Crystal; Case; Method; Remark; Lower limit of log10 of the uptake rate on W(110) over that on Si3N4 (250 °C); Upper limit of log10 of the uptake rate on W(110) over that on Si3N4 (250 °C)
clean W(110) vs. a-Si3N4 bearing 4.3 NH2/nm² and 4.3 NH/nm²; "initial uptake of tetrakis(dimethylamido)hafnium after the inhibitor trichloro(propyl)silane (100 Pa; a full layer wherever it stays), precursor pressure of 10 Pa"; transition-state theory on optB88-vdW//r2SCAN+rVV10 (no better than guessing on published processes); "r2SCAN+rVV10 missed its lab check on sticking probabilities; first steps on ideal surfaces, not a film's selectivity; one patch of a glass that a learned potential made; the limits are for a further step that takes 1 s or no time; the slab has a lower form; this approach missed its lab check on selectivity; uptake on Si3N4 is rough; uptake on W(110) is rough"; 21.9; 25.1